First-principles data

Se replacing S (4-fold site) in rhombohedral Ir₃S₈ [R3̄, No. 148] (1 out of 24) was studied in optB88-vdW, where its density of states within about 0.4 eV of the Fermi energy equals 0.296 states/eV per atom.
orthorhombic La₃Cu₂Sn₂ (100) [Immm, No. 71] (d_slab = 4.4 Å) was studied in GGA-PBEsol, where its electron work function equals 2.92 eV.
Within r2SCAN+SOC, a neutral Au-site vacancy in tetragonal CaAuCuGe₂ [I4̄m2, No. 119] (25-atom simulation cell, with respect to the elemental phases) is found to have a defect formation enthalpy ΔH_f of 0.93 eV.
Within MACE-MPA-0 (machine-learned potential), monoclinic Zn₁₀STe₉ [Cm, No. 8] is found to have a K_0 of 46 GPa.